{"formula": "a-Hf0.7Ge0.3O1.45N0.36/4H-SiC interface", "xc": "r²SCAN with hybrid band edges", "remark": "a learned potential made the glass", "valence band step from Hf0.7Ge0.3O1.45N0.36 to 4H-SiC [eV]": 1.341}
{"formula": "crystalline rhodium on top of a-ZrO2, interfacial oxygen 2 nm⁻²", "xc": "r²SCAN with HSE06 band edges", "remark": "a learned potential made the glass; doubtful", "E_F − E_v at the interface [eV]": 2.874}